LAK on r2SCAN geometries predicts that a Ga atom (with a share of the trapped electrons; neighbours O at 1.83, 1.86 and 1.87 Å; nearest metal In at 2.75 Å; 1.43 Å from the defect) at an O vacancy holding one H (charge -1; as H on metal; the missing O was bonded to 1 In, 1 Ga and 1 Zn; nearest metals Ga at 1.4 Å, In at 1.7 Å, Zn at 2.2 Å, Zn at 3.3 Å and In at 3.5 Å) in a-InGaZnO4 (remark: such values missed their lab check; a learned potential made the glass; metals trap two of the electrons, and in HSE06 such forms are almost never as stable as charge +1) has a ⁷¹Ga quadrupole coupling C_Q (eQV_zz/h) of -11.0 MHz and a η (EFG) of 0.22.